DFT results

Q: What does HSE12s give for Ca2YGa6 [P6/mmm, no. 191]?
A: The computed band-gap energy is 0.00 eV.